Computed values

the reaction Ru(EtCp)(dmpd)* → Ru(EtCp)* + dmpd* on Ru(0001) precovered with 7.5 O per nm², 1.59 nm² cell, dmpd: 2,4-dimethylpentadienyl; rev-vdW-DF2 (remark: this method missed its lab check on clean surfaces' barriers; the path may rise further; only an estimate, as no saddle converged); forward barrier E_a,fwd, referenced to the adsorbed reactant: 2.35 eV; transition-state energy relative to the gas-phase reactant: 0.87 eV
TMA precursor adsorbed on bare RuAl(110), molecular adsorption, coverage 1.00 nm⁻²; r2SCAN+rVV10 (remark: this method missed its lab check); E(adsorbate/surface) − E(surface) − ½E(Al2Me6): -1.59 eV
reaction Al(N(CH3)2)3* + TiCpCl3* → Al(N(CH3)2)3Cl* + TiCpCl2* on Al-terminated γ-TiAl(110); harmonic transition-state theory on optB88-vdW//rev-vdW-DF2 (remark: the same calculation in rev-vdW-DF2 missed its lab check on barriers; close to its periodic image, so may depend on the cell's size); 200 °C forward rate constant per site at unit coverages, log10(k/s⁻¹): 4.7; 300 °C forward rate constant per site at unit coverages, log10(k/s⁻¹): 5.8; 400 °C forward rate constant per site at unit coverages, log10(k/s⁻¹): 6.6; log₁₀(k_−1/s⁻¹), reverse step, per site with θ = 1 for each reacting adsorbate, T = 300 °C: 0.1
a-SiN:H with 20 at.% H (Si₄₄N₆₂H₂₆ model), one CH4 molecule, at one cell's bottleneck, in a ring of 9 Si and 9 N atoms, centred 1.23 Å from the nearest atom of the undisturbed glass, closest contact H to H 1.59 Å, at the transition state; r2SCAN+rVV10 (remark: the glass is a bond-switching model); highest harmonic frequency of the guest (host atoms fixed): 3490 cm^-1; ω_harm of the guest (2nd highest mode, fixed host): 3240 cm^-1; harmonic vibrational frequency of the guest's 3rd highest mode with the glass atoms frozen: 3200 cm^-1; ω_harm of the guest (4th highest mode, fixed host): 3040 cm^-1; ω_harm of the guest (5th highest mode, fixed host): 1580 cm^-1; ω_harm of the guest (6th highest mode, fixed host): 1510 cm^-1
(111)-oriented bixbyite-phase In₂O₃ with HBr adsorbed on its previously bare surface at an areal density of 5.1 nm⁻², 1.78 nm² surface cell; r2SCAN+rVV10 (remark: a rebuilt layer, which a real surface needn't reach); mean Bader charge on the unmodified surface, lifted In bonded to 3 added Br: 1.91 e; ⟨q_Bader⟩ after modification, lifted surface In bonded to 3 added Br: 1.56 e; average pre-modification In–O bond distance over the unbroken backbonds of lifted surface In coordinated to 3 added Br: 2.146 Å; In–O bond length following modification, averaged over the intact back bonds of raised surface In bonded to 3 added Br: 2.083 Å
a shorted capacitor of polar (Pca21) Hf0.5Zr0.5O2 (001) between Ti-ended TiN(111) electrodes, 10 cation planes thick, ordered alloy, rock-salt TiN strained to fit the film, abrupt single-domain model, polarization counted from cubic fluorite, at the interface that the polarization points toward; r2SCAN+rVV10 (remark: not checked against measurements; the film became distorted at an interface; the film reconstructed here); Zr(film)–Ti(electrode) contacts per unit interface area: 13.9 per nm²; minimum Zr(film)–Ti(electrode) interatomic distance d_min: 2.88 Å; average Zr–Ti contact length (Zr in the film, Ti in the electrode): 3.37 Å
clean monoclinic HfO₂(-111) slab, Cl atom (bonded to Hf of the surface) of the adsorbed product of the step HfCl3* → HfCl2* + Cl* (earlier: HfCl4 dissociates at its bond to Cl), surface coverage 0.76 nm⁻²; r2SCAN on r2SCAN+rVV10 geometries (remark: the product may have lower forms); ground-state partial charge on Cl from Bader analysis: -0.64 e; net Bader charge of the core-ionized chlorine atom, core-hole charge included: 0.08 e; ΔN_Bader of the adsorbate (core-hole state minus ground state, overestimates charge transfer): 0.22
HF attack on a GeCl₃-OGeH₃ cluster representing GeO₂ with Ge–O bond rupture in aqueous medium, 3 additional explicit water molecules, 1 M etchant, associative mechanism; ωB97M-V/C-PCM//B3LYP-D4 (remark: this method missed its lab check); effective activation Gibbs energy at 25 °C (maximum rise above the lowest preceding minimum, reactants included): 47.8 kJ mol⁻¹; log10 of the reaction rate per bond in 1/s from the Eyring equation at 25 °C with 1 M etchant: 4.4
the reaction AlH2Cl* → AlHCl* + H* on Al/Rh-terminated RhAl(110); RPBE//rev-vdW-DF2 (remark: an earlier saddle may be higher); forward barrier E_a,fwd, referenced to the adsorbed reactant: 0.02 eV; transition-state energy relative to the gas-phase reactant: -2.57 eV
tetragonal P42/nmc Hf₀.₅Zr₀.₅O₂ with La substituting 6.25% of the cation sites and charge-compensating vacancies on 1.56% of the O sites, zero stress, one Hf₁₅Zr₁₅La₂O₆₃ special quasirandom structure (SQS); DFT-r2SCAN (remark: the same calculation in r2SCAN+rVV10 missed its lab check; the tetragonal cell is distorted, and is tetragonal only on average); average low-frequency dielectric constant at constant strain: 49.9; smallest eigenvalue of the static ε_r tensor at zero strain change: 21.4; intermediate principal static dielectric constant (strain-clamped): 44.4; largest principal static dielectric constant at fixed strain: 84.0
β-Si3N4 (P63/m), Ga on Si's site, charge 0, spin 1/2, about Cs symmetry, nucleus: Si with 4 N at 1.72 to 1.77 Å, 1.77 Å from the atom with the most spin, mean of 2 alike; PBEsol on HSE06 geometries (remark: the isotropic part lacks core polarization); ²⁹Si isotropic hyperfine coupling constant: 16.3 MHz; axial spin-dipolar term b of the ²⁹Si A-tensor (A∥ = a_iso + 2b): 0.23 MHz
intermediate complex in the ligand exchange ZrF₄ + Al(CH₃)₂Cl → ZrClF₃ + Al(CH₃)₂F in the gas phase, singlet, with both the reactant and the product bonds; ωB97X-D3(BJ); Al-F bond distance (bond that forms during the reaction): 1.80 Å; Mayer bond order of the new Al–F bond made by the reaction: 0.59
hydroxylated (0001) surface of wurtzite ZnO with 5.6 bridging OH groups per nm², surface O atom (bonded to Zn, and to Sn of the adsorbate; accepting an H bond from O; 0.5 Å above the adsorbate-free surface's top heavy atom) beside the adsorbed product of the step O-H* + Sn(NMe2)4 → O-Sn(NMe2)3* + HNMe2, surface coverage 0.92 nm⁻²; r2SCAN ΔSCF on r2SCAN+rVV10 geometries (remark: its lab check passed, but had no case like this; the slab has an unscreened polarization field; the product may have lower forms); final-state (screening) contribution to the O 1s binding energy shift from the substrate line: 0.02 eV
4H polytype of SiC (P6₃mc) with arsenic substituted for 2.08% of its silicon atoms (1.0×10²¹ dopants per cm³), periodic array of neutral dopants, site beside 4 C (quasi-cubic), at the undoped r2SCAN lattice, site symmetry 3m; DFT-r2SCAN (remark: the same calculation in HSE06 missed its lab check; another form is close in energy, and other methods may prefer it); spin-orbit correction to the optical effective mass m*_opt in a rigid-band model of the pristine host at equal electron density: 0.0 %
rock-salt Al₀.₆₇Sc₀.₃₃N doped with 8.33 at.% Lu (cation basis), zero stress, one Al₂₈Sc₁₆Lu₄N₄₈ special quasirandom structure (SQS); r2SCAN+rVV10 (remark: this method missed its lab check); energy above the wurtzite phase: 97.0 meV per formula unit
gas-phase dissociative ionization e⁻ + Hf(OiPr) → Hf⁺ + OiPr + 2 e⁻; r2SCAN-D4//ωB97X-D3(BJ) (remark: not checked against measurements; an atom's spin-orbit lowering may be too small); thermochemical threshold at 0 K: 11.77 eV
amorphous ternary oxide containing indium and gallium in a mole ratio of 1 to 5, O atom (bonded to 1 In and 2 Ga at 1.87 to 2.12 Å), quenched structure 1, no defects; HSE06 on r2SCAN geometries (remark: such values missed their lab check; a learned potential made the glass); ¹⁷O quadrupole coupling constant (C_Q): 6.09 MHz
FeCl₂(OH)(H₂O)⁻ (aq), distorted tetrahedral, quintet; B3LYP-D4/C-PCM with no outer waters; shortest Fe–Cl bond length: 2.337 Å; length of the longest iron–chlorine bond: 2.358 Å; length of the Fe–O(H) bond: 1.911 Å; distance between iron and the coordinated water oxygen: 2.171 Å
porous OSG (SiCOH) with CH3/Si = 2/3 (Si₂₇C₁₈O₄₅H₅₄ cell), reaction Si-O + HBr → Si-Br + H-O of one molecule with one Si-O bond, TS structure for a 1.62 Å scissile bond chosen as representative, where the attacked silicon has 4 O ligands and the leaving oxygen binds 2 Si at 141° to the bond; r2SCAN+rVV10 (remark: the glass is a bond-switching model); q_Bader(attacked Si): 3.12 e; leaving O Bader charge: -1.48 e; AIM charge on the bromine atom from the reactant molecule: -0.67 e; QTAIM charge of the transferred H atom: 0.64 e
isolated neutral Be–Ir atom pair, lowest state found, E(AB) − E(A) − E(B); scalar-relativistic PBE0 (remark: not checked against measurements; lacks spin-orbit coupling, which matters here); interaction energy at a separation of 1.3 Å: 6.112 eV; interaction energy at a separation of 1.4 Å: 2.291 eV; interaction energy at a separation of 1.5 Å: -0.099 eV; interaction energy at a separation of 1.6 Å: -1.540 eV
rutile cell of 8 TiO₂ formula units with 1 Ti replaced with Al and 1 H inserted interstitially, coherent epitaxial (110) film on MoO₂, most stable of the arrangements tested, P1 structure; DD-PBE0 on r2SCAN+rVV10 geometries (remark: not checked against measurements); calculated bandgap energy: 3.82 eV
SiCl2 adsorbed on Si-terminated tetragonal MoSi2(112) precovered with 3.2 CH per nm², surface cell area 1.24 nm²; rev-vdW-DF2 (remark: the surface itself rearranges); total net Bader charge summed over the adsorbate atoms: -0.25 e; ΔWF on adsorption: 0.53 eV; largest harmonic frequency of the adsorbed species: 499 cm^-1
BN (F-43m), O on N's site next to interstitial H, in its lowest form at each charge; DD-r2SCAN (remark: the pair may not be bound; not checked against measurements); relaxation volume in charge state +2 with the Fermi level at the valence band maximum: 4.9 Å^3; defect relaxation volume in charge state +2 at E_F = E_CBM: 6.1 Å^3; minimum dE_f/dε over defect orientations for biaxial tensile strain in the (001) plane, q = +2, E_F at the VBM: -213 meV/%; largest (most positive) strain derivative of the formation energy among defect orientations, (001) biaxial tension, charge state +2, Fermi level at the valence band maximum: -167 meV/%; dE_f/dε for uniaxial stress ∥ [110] (ε > 0 in tension, q = +2, E_F = E_VBM, min. over orientations): -179 meV/%; max. dE_f/dε over orientations (uniaxial stress ∥ [110], tensile ε > 0, q = +2, E_F = E_VBM): -36 meV/%
system of two uncharged Tl atoms in free space, lowest state found, E(AB) − E(A) − E(B); scalar-relativistic r2SCAN (remark: not checked against measurements); interaction energy at a separation of 1 Å: 416.3 eV; interaction energy at a separation of 1.1 Å: 269.0 eV